DFT results

With r²SCAN+D3(BJ), we obtain for AlInSi$_{2}$S$_{6}$ (Cm) (uniaxial [100] strain of +1.2%) a softest optical mode frequency at q = 0 (negative if unstable) of 66.57 cm⁻¹.

Calculations on Cu2CdPbSTe3 (Cm) (on the lattice of Cu2CdGeSTe3) with DFT-r2SCAN yield an average nearest-neighbour interatomic distance of 2.413 angstrom and an average distance from the Pb site to its 4 nearest neighbors of 2.766 angstrom.

With DFT-HSE06, we obtain for Hf2TiS3Se3 (P3m1) a theoretical smallest valence-to-conduction band gap at the same k-point of 1.028 eV.

Calculations on B2 TiAl with AM05 yield a DOS near E$_{F}$ (about ±0.2 eV) of 1.170 states/eV per atom and an average band velocity magnitude at E$_{F}$ of 2.699 10⁵ m/s.

Calculations on MgHg$_{3}$S$_{2}$Se$_{2}$ (R3m) with DFT-r2SCAN yield an E$_{f}$ of -0.56 eV per atom.

With MACE-MPA-0 (machine-learned potential), we obtain for TaFe2In (Fm-3m) a K$_{0}$ of 177 GPa.

With DFT-HSE06, we obtain for LuTi$_{2}$InC (P4/mmm) a K$_{0}$ of 133 GPa.

With DFT (LDA), we obtain for Al$_{2}$B$_{3}$P$_{4}$Sb (R3m) an E$_{f}$ of -0.14 eV per atom.

Calculations on LaTeF (P$\bar{6}$m2) with DFT (LDA) yield a hole effective mass m$_{h}$* harmonically averaged over directions of 0.284 m0, a Hill-averaged shear modulus G$_{H}$ of 44.30 GPa, an aggregate Young's modulus Y (VRH) of 112.9 GPa, a stiffness matrix element C11 of 151.1 GPa and a stiffness matrix element C12 of 72.92 GPa.

With SevenNet-l3i5 (machine-learned potential), we obtain for TaCo$_{2}$B$_{2}$ (I4/mmm) ((110) in-plane biaxial strain of -2.25%) a volume per atom of 9.5 Å3/atom.

With SOGGA, we obtain for Sn3Ge2Te10 (P-3m1) (remark: doubtful: it includes the strain energy of another functional's geometry) an E$_{f}$ of -0.04 eV per atom.

Calculations on Ta$_{4}$C$_{2}$SiGe (P$\bar{6}$m2) with DFT-HSE06 (remark: without LO-TO splitting) yield a maximum zone-center phonon frequency (no LO-TO splitting) of 660 cm⁻¹.